{"formula": "tetragonal MnAu₄In", "sg": "P4/mmm", "xc": "r2SCAN", "minimum Au–Au interatomic distance [Å]": 2.73, "minimum Mn–Au interatomic distance [Å]": 2.83, "minimum Au–In interatomic distance [Å]": 2.91}
{"formula": "tetragonal SrZrSb", "sg": "P4/nmm", "xc": "r2SCAN+rVV10", "minimum Zr–Sb interatomic distance [Å]": 3.06, "minimum Sr–Sb interatomic distance [Å]": 3.29}
{"formula": "tetragonal Ba₂SrTe₂", "sg": "P4/mbm", "xc": "HSE06", "computed VBM–CBM gap [eV]": 0.00}
{"formula": "hexagonal Nb₃InB₂", "sg": "P6₃/mmc", "xc": "r2SCAN", "V/N [Å^3/atom]": 15.2}
{"formula": "monoclinic RbPbVO₄", "sg": "P2₁/m", "xc": "r2SCAN", "formation energy [eV atom⁻¹]": -2.20}
{"formula": "hexagonal CeYH₂Cl₄", "sg": "P6̄m2", "xc": "r2SCAN+rVV10 shifted to the HSE06 gap", "n_⊥c (λ = 589 nm)": 1.87, "refractive index along the c axis at 589 nm": 1.75}
{"formula": "Rb3Y2NpTe6", "sg": "C2/m", "xc": "r2SCAN+rVV10", "n-type DOS effective mass [m0]": 0.91, "effective DOS N_c (T = 300 K) [cm^-3]": 2.2e+19, "separation between the lowest conduction band and the next one of the same spin [eV]": 0.13, "ΔE from CBM to opposite-spin CBM [eV]": 0.15, "hole effective mass m_p* [m0]": 0.90, "m*_DOS,h [m0]": 0.60}
{"formula": "trigonal Ti₂Co₃Sn", "sg": "P3̄m1", "xc": "r2SCAN", "Ti-3d N(E_F) per eV per Ti atom": 0.45, "Co-3d N(E_F) per eV per Co atom": 0.11, "Sn-5s N(E_F) per eV per Sn atom": 0.005, "Sn-5p N(E_F) per eV per Sn atom": 0.098}
{"formula": "orthorhombic FeCmO₃", "sg": "Pnma", "xc": "r2SCAN+U", "maximum spin moment within an atomic sphere [μ_B]": 6.37, "average spin splitting in the highest 1 eV of occupied states [eV]": 0.013, "average spin splitting within 1 eV above the conduction band minimum [eV]": 0.006, "E(best non-AM order) − E(best AM order) [meV per magnetic atom]": 3.0}
{"formula": "tetragonal RhPd₂In₄", "sg": "I4/mmm", "xc": "r2SCAN", "color coordinate L*": 72, "CIE a*": 0.00, "b*": -3, "C*": 3}
{"formula": "triclinic SrCuNpO₅", "sg": "P1̄", "xc": "r2SCAN", "energy above the ground-state hull [meV per atom]": 98, "cohesion energy [eV atom⁻¹]": 5.58, "mass density [g/cm^3]": 6.50, "formation energy per atom including spin-orbit coupling [eV atom⁻¹]": -2.586}
{"formula": "Sr2Rh4GaAs3", "sg": "P-4m2", "xc": "r2SCAN", "number of electrons in occupied 4d states per Rh atom": 8.5, "occupied Rh 4d band centre relative to E_F [eV]": -2.74, "number of electrons in occupied 4s states per Ga atom": 1.3, "occupied Ga 4s band centre relative to E_F [eV]": -6.79, "number of electrons in occupied 4p states per Ga atom": 2.1, "occupied Ga 4p band centre relative to E_F [eV]": -3.25}